Computed values

Compound	Symmetry	Functional	Mean electron effective mass [electron masses]
Ru3La3Sr8O21	P1	r2SCAN	26.00